{"compound": "amorphous oxide of In and Ga in the atomic ratio 2:1", "system": "O atom (bonded to 3 In and 1 Ga; 2.70 Å from the defect) at an O vacancy holding one H (charge +1; as H on metal; the missing O was bonded to 1 In and 2 Ga; nearest metals Ga at 1.8 Å, Ga at 2.0 Å, In at 2.6 Å, In at 3.3 Å and In at 3.3 Å)", "method": "r²SCAN", "remark": "not checked against measurements; a learned potential made the glass; without the cell's charged background, about 0.2 eV higher per unit of positive charge; with the core hole its sign may differ", "initial-state ΔBE(O 1s) vs. the O mean in the defect-free film [eV]": 0.61, "initial-state contribution to the O 1s binding energy shift, referenced to the same atom with no defect present [eV]": 0.09}
{"compound": "amorphous In-Zn oxide (In:Zn = 1:2)", "system": "O atom (bonded to 1 In and 3 Zn; 2.58 Å from the defect) at an O vacancy (charge 0; the missing O was bonded to 4 Zn; nearest metals Zn at 1.4 Å, Zn at 1.6 Å, Zn at 1.7 Å, Zn at 2.3 Å and Zn at 3.1 Å)", "method": "r²SCAN", "remark": "not checked against measurements; a learned potential made the glass; with the core hole its sign may differ", "initial-state ΔBE(O 1s) vs. the O mean in the defect-free film [eV]": 0.13, "initial-state contribution to the O 1s binding energy shift, referenced to the same atom with no defect present [eV]": 0.11}
{"compound": "amorphous In-Zn oxide (In:Zn = 2:1)", "system": "O atom (bonded to 2 In and 2 Zn; 2.81 Å from the defect) at interstitial H (charge -1; as H on metal; nearest metals In at 1.9 Å, In at 1.9 Å, In at 2.5 Å, In at 3.1 Å and In at 3.4 Å)", "method": "r²SCAN", "remark": "not checked against measurements; a learned potential made the glass; the structure isn't a minimum in HSE06; usually not the lowest form at this charge; includes a lasting rearrangement of the glass; without the cell's charged background, about 0.2 eV higher per unit of positive charge; with the core hole its sign may differ", "initial-state ΔBE(O 1s) vs. the O mean in the defect-free film [eV]": -0.04, "initial-state contribution to the O 1s binding energy shift, referenced to the same atom with no defect present [eV]": 0.10}
{"compound": "amorphous oxide with a metal composition of In:Ga:Zn = 2:3:1", "system": "O atom (bonded to 1 In and 2 Ga; 3.21 Å from the defect) at interstitial H (charge -1; as a hydroxyl; nearest metals Ga at 2.5 Å, In at 2.7 Å, Ga at 2.9 Å, In at 2.9 Å and Ga at 3.1 Å)", "method": "r²SCAN", "remark": "not checked against measurements; a learned potential made the glass; metals trap two of the electrons, and in HSE06 such forms are almost never as stable as charge +1; without the cell's charged background, about 0.2 eV higher per unit of positive charge; with the core hole its sign may differ", "initial-state ΔBE(O 1s) vs. the O mean in the defect-free film [eV]": -0.13, "initial-state contribution to the O 1s binding energy shift, referenced to the same atom with no defect present [eV]": -0.12}